a regular Hf atom (as a self-trapping site) near the interface of HfO2/SiO2 on Si(001) (2.8 Å into the amorphous HfO2 from interface 3, the second interface of SiO2 with HfO2, at a site bonded to 5 O, Fermi level at the VBM of Si) was studied in DFT (r2SCAN) (remark: one site in one model; not checked against measurements), where its formation energy from the neutral site as built (charge 0) equals 0.00 eV.

Within HISS, a regular Ge-Ge bond near the interface of nitrided GeO2 on Ge(001) (0.1 Å into the amorphous GeO2 from interface 2, at a site bonded to 3 Ge + 1 O, Fermi level at the VBM of Ge) (remark: one site in one model; not checked against measurements) is found to have a formation energy from the neutral site as built (charge 0) of 0.00 eV and a formation energy from the neutral site as built (charge -2) of 3.28 eV.

a regular Hf atom (as a self-trapping site) near the interface of amorphous HfO2 on amorphous SiO2 (0.9 Å into the amorphous HfO2 from interface 2, at a site bonded to 5 O, Fermi level at the VBM of amorphous HfO2) was studied in DFT (r2SCAN) (remark: one site in one model; not checked against measurements), where its formation energy from the neutral site as built (charge 0) equals 0.00 eV.